AlIn₂P₂Sb (P3m1, no. 156) | PBEsol | lowest zone-center optical phonon frequency (negative if imaginary): 43.74 cm^-1 | mean κ_lat (T = 300 K): 29.02 W m-1 K-1 | κL perpendicular to c at 300 K: 31.46 W m-1 K-1 | κl,avg (300 K, no isotope scattering): 29.33 W m-1 K-1